Simulation summary

1. R-3 zinc metatitanate (0001) deposited on Fm-3m magnesium silicide (111): r2SCAN+rVV10 with HSE06 band edges valence band discontinuity ΔEv (positive if higher in ZnTiO3) -3.84 eV, conduction band discontinuity ΔEc (positive if higher in ZnTiO3) 0.383 eV
2. Cmc2_1 Cs2Se3(110) deposited on P-1 HZO(110) [baddeleyite (110)]: r2SCAN+rVV10 with HSE06 band edges valence band discontinuity ΔEv (positive if higher in Cs2Se3) 2.07 eV, conduction band discontinuity ΔEc (positive if higher in Cs2Se3) -1.66 eV
3. Pnma barium bromide (001) deposited on P6_3/mmc tungsten diselenide (0001): r2SCAN+rVV10 with HSE06 band edges valence band discontinuity ΔEv (positive if higher in BaBr2) -1.32 eV, conduction band discontinuity ΔEc (positive if higher in BaBr2) 2.46 eV
4. P2_1/c lanthanum tantalate (100) deposited on Fm-3m lead telluride (110): r2SCAN+rVV10 with HSE06 band edges valence band discontinuity ΔEv (positive if higher in LaTaO4) -3.08 eV, conduction band discontinuity ΔEc (positive if higher in LaTaO4) 1.53 eV
5. P4/nmm lanthanum copper oxyselenide (100) deposited on Fm-3m germanium telluride (100), fit 2: r2SCAN+rVV10 with HSE06 band edges valence band discontinuity ΔEv (positive if higher in LaCuOSe) -0.426 eV, conduction band discontinuity ΔEc (positive if higher in LaCuOSe) 1.92 eV
6. Fm-3m calcium fluoride (111) deposited on Fm-3m thorium dioxide (111): r2SCAN+rVV10 with HSE06 band edges valence band discontinuity ΔEv (positive if higher in CaF2) -2.58 eV, conduction band discontinuity ΔEc (positive if higher in CaF2) 0.879 eV
7. F-43m cadmium selenide (110) deposited on F-43m copper(I) chloride (110): r2SCAN+rVV10 with HSE06 band edges valence band discontinuity ΔEv (positive if higher in CdSe) -0.750 eV, conduction band discontinuity ΔEc (positive if higher in CdSe) -1.72 eV
8. P2_1/c zirconia(110) deposited on Cmc2_1 Mg2PN3(100): r2SCAN+rVV10 with HSE06 band edges valence band discontinuity ΔEv (positive if higher in ZrO2) -2.05 eV, conduction band discontinuity ΔEc (positive if higher in ZrO2) -2.00 eV
9. R-3m Bi2Te2Se(0001) deposited on P6_3/m silicon nitride (10-10): r2SCAN+rVV10 with HSE06 band edges valence band discontinuity ΔEv (positive if higher in Bi2Te2Se) 1.27 eV, conduction band discontinuity ΔEc (positive if higher in Bi2Te2Se) -4.23 eV
10. P-3m1 ThCu2P2(0001) deposited on R3m indium monoselenide (0001): r2SCAN+rVV10 with HSE06 band edges valence band discontinuity ΔEv (positive if higher in ThCu2P2) 1.26 eV, conduction band discontinuity ΔEc (positive if higher in ThCu2P2) 0.490 eV
11. P2_1/c strontium pyroborate (001) deposited on Fm-3m calcium fluoride (110): r2SCAN+rVV10 with HSE06 band edges valence band discontinuity ΔEv (positive if higher in Sr2B2O5) 2.83 eV, conduction band discontinuity ΔEc (positive if higher in Sr2B2O5) -0.491 eV
12. R-3m strontium orthovanadate (01-15) deposited on I-42d copper aluminum diselenide (103): r2SCAN+rVV10 with HSE06 band edges valence band discontinuity ΔEv (positive if higher in Sr3V2O8) -3.71 eV, conduction band discontinuity ΔEc (positive if higher in Sr3V2O8) -0.789 eV
13. P4/nmm bismuth oxyiodide (001) deposited on I4/mmm Ca4As2O(001): r2SCAN+rVV10 with HSE06 band edges valence band discontinuity ΔEv (positive if higher in BiOI) -2.04 eV, conduction band discontinuity ΔEc (positive if higher in BiOI) -1.89 eV
14. Fdd2 TiP2S6(100) deposited on P6_3mc zinc oxide (11-20): r2SCAN+rVV10 with HSE06 band edges valence band discontinuity ΔEv (positive if higher in TiP2S6) 0.443 eV, conduction band discontinuity ΔEc (positive if higher in TiP2S6) 0.247 eV
15. P6_3mc aluminum nitride (11-20) deposited on Cm ScAl3N4(010) [wurtzite (11-20)]: r2SCAN+rVV10 with HSE06 band edges valence band discontinuity ΔEv (positive if higher in AlN) -0.105 eV, conduction band discontinuity ΔEc (positive if higher in AlN) 0.499 eV
16. P-3m1 praseodymium oxyselenide (0001) deposited on Immm Sr2PdO3(001): r2SCAN+rVV10 with HSE06 band edges (remark: 4f levels left out) valence band discontinuity ΔEv (positive if higher in Pr2O2Se) 0.874 eV, conduction band discontinuity ΔEc (positive if higher in Pr2O2Se) 1.85 eV
17. F-43m indium antimonide (100) deposited on P2_1/c zirconia(11-1): r2SCAN+rVV10 with HSE06 band edges valence band discontinuity ΔEv (positive if higher in InSb) 3.96 eV
18. Ibam Na3AgO2(001) deposited on I4mm BST50(110) [perovskite (100)]: r2SCAN+rVV10 with HSE06 band edges valence band discontinuity ΔEv (positive if higher in Na3AgO2) 0.306 eV, conduction band discontinuity ΔEc (positive if higher in Na3AgO2) -0.704 eV
19. P-3m1 Cs2PtC2(10-10) deposited on P6_3/mmc boron nitride (0001): r2SCAN+rVV10 with HSE06 band edges valence band discontinuity ΔEv (positive if higher in Cs2PtC2) 4.69 eV, conduction band discontinuity ΔEc (positive if higher in Cs2PtC2) 0.685 eV
20. F-43m zinc selenide (110) deposited on Pnma Sr3GeO(100): r2SCAN+rVV10 with HSE06 band edges valence band discontinuity ΔEv (positive if higher in ZnSe) -1.91 eV, conduction band discontinuity ΔEc (positive if higher in ZnSe) -0.226 eV
21. I-42d MgSiAs2(001) on R3m GeTe(11-20): r2SCAN+rVV10 with HSE06 band edges valence band discontinuity ΔEv (positive if higher in MgSiAs2) -0.766 eV, conduction band discontinuity ΔEc (positive if higher in MgSiAs2) 0.285 eV
22. I-42d CuAlS2(110) on I-4 Cu2ZnSnS4(100): r2SCAN+rVV10 with HSE06 band edges valence band discontinuity ΔEv (positive if higher in CuAlS2) -0.263 eV, conduction band discontinuity ΔEc (positive if higher in CuAlS2) 1.54 eV
23. C2/m arsenic telluride (001) deposited on I4_1/amd titanium dioxide (112): r2SCAN+rVV10 with HSE06 band edges valence band discontinuity ΔEv (positive if higher in As2Te3) 3.27 eV, conduction band discontinuity ΔEc (positive if higher in As2Te3) 0.341 eV
24. Pmc21 AlInN2(110) [wurtzite (10-10)] on Cmcm InPO4(010): r2SCAN+rVV10 with HSE06 band edges valence band discontinuity ΔEv (positive if higher in AlInN2) 0.418 eV, conduction band discontinuity ΔEc (positive if higher in AlInN2) -1.60 eV